formula, case, theory, remark, principal ¹⁷⁷Hf hyperfine value (smallest in size) [MHz], principal ¹⁷⁷Hf hyperfine value (middle in size) [MHz], principal ¹⁷⁷Hf hyperfine value (largest in size) [MHz]
ferroelectric orthorhombic hafnium oxide, "W replacing Hf (W_Hf), charge -2, spin 1, about C1 symmetry, nucleus: Hf with 7 O at 2.06 to 2.21 Å, 3.45 Å from the atom with the most spin", HSE06 hybrid DFT, hardly checked against measurements for such a metal; this charge is never the stable one; the electron may be partly the host's own; the isotropic part lacks core polarization, 5.54, 5.97, 6.42